compound	space group	case	functional	remark	result
diamond cubic Si	Fd-3m	iridium in an interstitial position (Ir_i), in its lowest form at each charge	HSE06	-	relaxation volume (charge 0) 11.7 Å³; slope of the formation energy with tensile biaxial strain in the (001) plane (charge 0, minimum over orientations) -104 meV/%; slope of the formation energy with tensile biaxial strain in the (001) plane (charge 0, maximum over orientations) -62 meV/%; slope of the formation energy with tensile strain under uniaxial stress along [110] (charge 0, minimum over orientations) -64 meV/%; slope of the formation energy with tensile strain under uniaxial stress along [110] (charge 0, maximum over orientations) -15 meV/%
F_i in amorphous In2O3	-	at a site where it rests at charge -1 as a fluoride ion, with F bonded to In at 2.15 Å, In at 2.19 Å, Fermi level at the conduction band minimum, against ½F2	HSE06	a learned potential made the glass; not checked against measurements; one site in one model	formation energy (charge -1) -2.53 eV
In-Ga-Zn oxide (amorphous, 2:1:3 metal atomic ratio)	-	O atom (neighbours Zn at 1.92 Å (which has 4 O), In at 2.03 Å (4 O), In at 2.09 Å (6 O); 3.18 Å from the defect) at an O vacancy (charge +1; the missing O was bonded to 1 In and 2 Zn; nearest metals Zn at 1.6 Å, In at 2.0 Å, Zn at 2.5 Å, Zn at 3.3 Å and Zn at 3.4 Å)	HSE06 on r2SCAN geometries	not checked against measurements; a learned potential made the glass; the structure isn't a minimum in HSE06; it may ionize in a larger cell; this form is never the stable one in HSE06	isotropic ¹⁷O hyperfine coupling -53.7 MHz; principal ¹⁷O hyperfine value (smallest in size) -39.6 MHz; principal ¹⁷O hyperfine value (middle in size) -40.1 MHz; principal ¹⁷O hyperfine value (largest in size) -81.6 MHz
a-InGaZnO4 functionalized with OH at 6.9 groups/nm²	-	surface Ga atom (bonded to 4 O, and to O of the adsorbate; 2.6 Å below the adsorbate-free surface's top heavy atom) beside intact adsorbed EtOH, coverage 0.86 per nm²	r2SCAN+rVV10	one small patch, and a learned potential made the glass; the surface is metastable, as it has a lower form	shortest bond length Ga-O 1.84 Å; longest bond length Ga-O 1.94 Å; bond length Ga-O (to the adsorbate) 2.19 Å
near-interfacial V_O in an amorphous Al2O3/In3GaZn2O8 bilayer, both layers amorphous	-	0.4 Å into the amorphous Al2O3 from interface 2, total charge +1, reaction: H in the O vacancy → the vacancy + H on a nearby anion	HISS + transition-state theory with a kT/h prefactor	one path at one site in one model; not checked against measurements	log10 of the zero-point-corrected forward rate per second (at 125 °C) -8.6; log10 of the zero-point-corrected forward rate per second (at 400 °C) 0.4
Mo	Im-3m	Ti_Mo-O_i pair, 108-site supercell	PBEsol on rescaled r2SCAN geometries	not checked against measurements	binding energy (of the most stable configuration found, positive if they attract) 0.819 eV
In-Ga-Zn oxide (amorphous, 2:1:2 metal atomic ratio)	-	In atom (neighbours O at 2.17, 2.23, 2.23, 2.26, 2.27, 2.28 and 2.42 Å; nearest metal Ga at 3.07 Å; 4.16 Å from the defect) at an O vacancy (charge +1; the missing O was bonded to 1 In, 1 Ga and 1 Zn; nearest metals Zn at 1.8 Å, In at 1.9 Å, Ga at 2.4 Å, Zn at 3.0 Å and In at 3.3 Å)	r²SCAN	a learned potential made the glass; this form is never the stable one in HSE06	net s spin on the atom (in its PAW sphere) 0.002 electrons; net p spin on the atom (in its PAW sphere) 0.001 electrons; net d spin on the atom (in its PAW sphere) 0.000 electrons
Si2W	I4/mmm	scandium on the tungsten sublattice at the (110) stacking fault, with a shift of 1/4[1-11]	r²SCAN	-	Bader charge of Sc (on the site nearest the fault plane) 1.28 e; distance from Sc to its nearest atom (on the site nearest the fault plane) 2.577 Å; Bader charge of Sc (far from the fault) 1.29 e; distance from Sc to its nearest atom (far from the fault) 2.605 Å; relaxation volume (far from the fault) 6.0 Å³
In-Ga-Zn oxide (amorphous, 4:2:3 metal atomic ratio)	-	O atom (bonded to 2 In and 1 Zn; to 3 In and 1 Zn without the defect; 2.54 Å from the defect) at an O vacancy holding one H (charge +1; as H on metal; the missing O was bonded to 1 In, 1 Ga and 2 Zn; nearest metals Ga at 1.7 Å, Zn at 2.1 Å, In at 2.5 Å, Zn at 2.8 Å and Zn at 3.5 Å)	HSE06 on r2SCAN geometries	such values missed their lab check; a learned potential made the glass	quadrupole coupling C_Q of ¹⁷O 5.05 MHz
amorphous SiO2 surface with a Si-CH3 density of 4.1 nm⁻²	-	reaction HfCl4 → HfCl3* + Cl*, 1.45 nm² cell	r2SCAN+rVV10	not checked against measurements; may include the release of crowding strain; one patch of a glass that a learned potential made; the slab may have a lower form	reaction energy (from the separated reactants to the adsorbed products) -1.33 eV
β-Si3N4	P63/m	N on Si's site, charge 0, spin 1/2, about C1 symmetry, nucleus: Si with 4 N at 1.72 to 1.79 Å, 2.76 Å from the atom with the most spin	PBEsol on HSE06 geometries	-	net spin on the atom (in its Voronoi cell) 0.010 electrons
O vacancy near the SiO2/Si0.5Ge0.5(001) interface, Si0.5Ge0.5 coherently strained to Si	-	3.0 Å into the amorphous SiO2 from interface 2, at a site bonded to 2 Si, Fermi level at the VBM of Si0.5Ge0.5, against O2 molecules	HSE06	one site in one model; not checked against measurements	formation energy (charge 0) 6.13 eV